Computed values

When C_S in 2H-molybdenum disulfide (P6₃/mmc) (total magnetic moment 0 μB for q = 0 and 1 μB for q = -1) is calculated with DFT-r2SCAN (remark: such values missed their lab check), the emission width at 0 K (electron capture at charge 0) is 0.15 eV and the emission width at 0 K (hole capture at charge -1) is 0.11 eV.
We ran DFT-HSE06 on the Hᵢ–W_Hf pair in monoclinic hafnium oxide (P2₁/c) (spin state with total moment 1 μB for defect charge +2 and 2 μB for defect charge +1, metastable form of the defect at charge +1) (remark: the pair isn't bound at some charges; the host also self-traps holes; such values missed their lab check) and found that its emission width at 0 K (hole capture at charge +1) is 0.54 eV.